Calculations on a magnesium atom occupying a lithium lattice site in H6LiNa2Rh (Fm-3m, #225) (1 in 4) with GAM (remark: doubtful) yield a total magnetic moment per cell of 0.481 μ_B and a highest spin magnetic moment among all atomic sites of 0.072 μ_B.
With MS-PBEl, we obtain for a cobalt atom occupying a rhodium lattice site in CrRh (P4/mmm, #123) (1 in 16) a density of states within about 0.4 eV of the Fermi energy of 0.918 states/eV per atom.
With r²SCAN+D3(BJ)+SOC, we obtain for AgGa10La2 (C2/m, #12) a density of states within about 0.4 eV of the Fermi energy of 0.271 states/eV per atom.
With rev-vdW-DF2, we obtain for a (0001)-cut slab of AuCo2Sc4 (about 14 Å thick (on the ordered crystal's own axes), with Zr for the outermost Sc) a density of states within about 0.2 eV of the Fermi energy of 0.650 states/eV per atom.